First-principles data

According to DD-PBE0 on HSE06 geometries, a complex of a substitutional Zn dopant and a substitutional As dopant in c-elemental silicon (charge +1, spin 1, about C3v symmetry, nucleus: Si with 4 Si at 2.35 to 2.36 Å, 5.95 Å from the atom with the most spin, mean of 3 alike) (remark: the ground state is unsure; probably depends on the cell's size) has a net spin on the atom (in its Voronoi cell) of 0.022 electrons. According to DD-PBE0 on HSE06 geometries, Fe on Si's site in 4H-SiC in P63mc (4H polytype, charge -2, spin 2, on the hexagonal site of Si, about Cs symmetry, nucleus: Si with 4 C at 1.82 to 1.91 Å, 3.07 Å from the atom with the most spin, mean of 2 alike, the higher in isotropic coupling's size of 2 such) (remark: sensitive to the k-mesh) has a net spin on the atom (in its Voronoi cell) of 0.014 electrons.